First-principles data

Compound, Symmetry, Functional, "Theoretical smallest direct band-gap energy Eg,dir [eV]"
Ce2I6K, P-31m, HSE, 0.82